Calculated properties

[harmonic transition-state theory on rev-vdW-DF2] surface reaction C5H5* → cyclo[CCHCHCHCH]* + H* over W(110) (remark: this method missed its lab check on barriers): log10 k_fwd (s⁻¹) at 200 °C = 5.3, log10 k_fwd (s⁻¹) at 300 °C = 6.8, log10 k_fwd (s⁻¹) at 400 °C = 7.8, log10 of the site-normalized backward rate constant in s⁻¹ at unit coverages, 300 °C = 3.5
[harmonic transition-state theory on RPBE//rev-vdW-DF2] cleavage of adsorbed SiF3CH3 into adsorbed SiF2CH3 and one F adatom on the Si-terminated (021) face of TiSi2 in the C49 structure (lattice constants ordered a < c < b) (remark: DFT didn't follow the whole path): log10 k_fwd (s⁻¹) at 200 °C = 0.5, log10 k_fwd (s⁻¹) at 300 °C = 2.4, log10 k_fwd (s⁻¹) at 400 °C = 3.8, log10 of the site-normalized backward rate constant in s⁻¹ at unit coverages, 300 °C = 4.2, log10 of the probability of reaction per surface impingement from the gas at 300 °C = -14.0
[harmonic transition-state theory on rev-vdW-DF2] reaction Mo(CO)6* → Mo(CO)5* + CO* on Si-terminated tetragonal MoSi2(112) precovered with 15.7 Si per nm², surface cell area 1.65 nm² (remark: this method missed its lab check on clean surfaces' barriers; the surface itself rearranges; the layer rearranges into a lower form than its reference; the barrier may be far too high, as the path may not begin at the reactant's lowest pose; the search may have missed a lower arrangement of the layer; the layer is metastable; the barrier may be far too high, as the top wasn't joined to the reactant; no saddle, as the path falls straight to the products): log10 k_fwd (s⁻¹) at 200 °C = 6.3, log10 k_fwd (s⁻¹) at 300 °C = 7.3, log10 k_fwd (s⁻¹) at 400 °C = 8.0, log10 of the site-normalized backward rate constant in s⁻¹ at unit coverages, 300 °C = 4.6
[harmonic transition-state theory on rev-vdW-DF2] CH3N(CH2)CH3(ads) → CH3N(CH)CH3(ads) + H(ads) on CoAl(110) with mixed Al/Co termination (remark: this method missed its lab check on barriers): log10 k_fwd (s⁻¹) at 200 °C = 11.7, log10 k_fwd (s⁻¹) at 300 °C = 12.0, log10 k_fwd (s⁻¹) at 400 °C = 12.2, log10 of the site-normalized backward rate constant in s⁻¹ at unit coverages, 300 °C = 7.8
[harmonic transition-state theory on r²SCAN+rVV10//rev-vdW-DF2] reaction of Al(N(CH3)2)2* with TiCl4* to form Al(N(CH3)2)2Cl* and TiCl3* on Al-terminated Al3Ti(110) (remark: the same calculation in rev-vdW-DF2 missed its lab check on barriers): common logarithm of the rate constant of the forward reaction in s⁻¹ per site, at 200 °C and unit coverages = 4.3, common logarithm of the rate constant of the forward reaction in s⁻¹ per site, at 300 °C and unit coverages = 5.8, common logarithm of the rate constant of the forward reaction in s⁻¹ per site, at 400 °C and unit coverages = 6.8
[harmonic transition-state theory on rev-vdW-DF2] CH2CNHCH2(ads) → CH2CNHCH(ads) + H(ads) on the Co(0001) surface (remark: this method missed its lab check on barriers): log10 k_fwd (s⁻¹) at 200 °C = 9.9, log10 k_fwd (s⁻¹) at 300 °C = 10.5, log10 k_fwd (s⁻¹) at 400 °C = 10.9, log10 of the site-normalized backward rate constant in s⁻¹ at unit coverages, 300 °C = 8.7
[harmonic transition-state theory on optB88-vdW//rev-vdW-DF2] reaction Si2Cl6* → 2 SiCl3* on Ni-terminated δ-Ni2Si(100) (axes b < a < c) (remark: the same calculation in rev-vdW-DF2 missed its lab check on barriers; only an estimate, as no saddle converged): log10 k_fwd (s⁻¹) at 200 °C = 9.1, log10 k_fwd (s⁻¹) at 300 °C = 9.8, log10 k_fwd (s⁻¹) at 400 °C = 10.2, log10 of the site-normalized backward rate constant in s⁻¹ at unit coverages, 300 °C = -7.7, log10 of the probability of reaction per surface impingement from the gas at 300 °C = 0.0
[harmonic transition-state theory on rev-vdW-DF2] CH2CNH(ads) → CHCNH(ads) + H(ads) on the Rh(111) surface (remark: this method missed its lab check on barriers): log10 k_fwd (s⁻¹) at 200 °C = 7.0, log10 k_fwd (s⁻¹) at 300 °C = 8.1, log10 k_fwd (s⁻¹) at 400 °C = 8.9, log10 of the site-normalized backward rate constant in s⁻¹ at unit coverages, 300 °C = 7.9, log10 of the probability of reaction per surface impingement from the gas at 300 °C = 0.0
[harmonic transition-state theory on r²SCAN+rVV10//rev-vdW-DF2] NiCl2* → NiCl* + Cl* on the Si-terminated NiSi2(111) surface (remark: the same calculation in rev-vdW-DF2 missed its lab check on barriers; it probably has a faster way to split): log10 k_fwd (s⁻¹) at 200 °C = 13.0, log10 k_fwd (s⁻¹) at 300 °C = 12.9, log10 k_fwd (s⁻¹) at 400 °C = 12.8, log10 of the site-normalized backward rate constant in s⁻¹ at unit coverages, 300 °C = 3.3, log10 of the probability of reaction per surface impingement from the gas at 300 °C = 0.0
[harmonic transition-state theory on RPBE//rev-vdW-DF2] conversion of adsorbed CH3N(CH3)CH2C(CH2)O and adsorbed oxygen into adsorbed CH3N(CH2)CH2C(CH2)O and adsorbed OH on Cu(111): common logarithm of the rate constant of the forward reaction in s⁻¹ per site, at 200 °C and unit coverages = 0.4, common logarithm of the rate constant of the forward reaction in s⁻¹ per site, at 300 °C and unit coverages = 2.5, common logarithm of the rate constant of the forward reaction in s⁻¹ per site, at 400 °C and unit coverages = 4.0, log10 of the site-normalized backward rate constant in s⁻¹ at unit coverages, 300 °C = 5.4
[harmonic transition-state theory on rev-vdW-DF2] CH3N(CH2)CH2(ads) → CH3N(CH)CH2(ads) + H(ads) on the Ni(111) surface (remark: this method missed its lab check on barriers): log10 k_fwd (s⁻¹) at 200 °C = 8.7, log10 k_fwd (s⁻¹) at 300 °C = 9.5, log10 k_fwd (s⁻¹) at 400 °C = 10.1, log10 of the site-normalized backward rate constant in s⁻¹ at unit coverages, 300 °C = 7.6
[harmonic transition-state theory on RPBE//rev-vdW-DF2] CH3CHOH(ads) → CH3CHO(ads) + H(ads) on the Ir(111) surface: log10 k_fwd (s⁻¹) at 200 °C = 6.7, log10 k_fwd (s⁻¹) at 300 °C = 7.8, log10 k_fwd (s⁻¹) at 400 °C = 8.6, log10 of the site-normalized backward rate constant in s⁻¹ at unit coverages, 300 °C = 7.6